## monoclinic SrRaP6 [Cm]
DFT-r2SCAN results
distance to the next valence band: 1.14 eV

## monoclinic TiAcRbO4 [P21/m]
DFT-r2SCAN results
distance to the next valence band: 0.00 eV

## cubic NdBa2SbO6 [Fm-3m]
DFT-r2SCAN results
distance to the next valence band: 0.00 eV

## cubic FeWGe [F-43m]
DFT-r2SCAN results
distance to the next valence band: 0.00 eV

## monoclinic Ag2B2SeS3 [C2]
DFT-r2SCAN results
distance to the next valence band: 0.10 eV

## monoclinic W3ZrCs2O12 [C2]
DFT-r2SCAN results
distance to the next valence band: 0.01 eV

## tetragonal CsAs4F13 [I-4]
DFT-r2SCAN results
distance to the next valence band: 0.11 eV

## monoclinic ThAg2Na2Te4 [C2/m]
r²SCAN+rVV10 results
distance to the next valence band: 0.43 eV

## IrAsTe [P21/c]
DFT-r2SCAN results
distance to the next valence band: 0.77 eV

## NZP-type RbZr2As3O12
DFT-r2SCAN results
distance to the next valence band: 0.00 eV

## trigonal YLaGeCl2 [P3m1]
r²SCAN+rVV10 results
distance to the next valence band: 0.00 eV

## trigonal Cu3FrS2 [P-3m1]
r²SCAN+rVV10 results
distance to the next valence band: 0.00 eV

## Be3P2 [P42/nmc]
DFT-r2SCAN results
distance to the next valence band: 0.00 eV

## tetragonal ZrI4O12 [P4/n]
r²SCAN+rVV10 results
distance to the next valence band: 0.00 eV

## rhombohedral NaClF2 [R-3m]
DFT-r2SCAN results
distance to the next valence band: 0.00 eV

## trigonal SnBaP2Se8 [P-3]
r²SCAN+rVV10 results
distance to the next valence band: 0.33 eV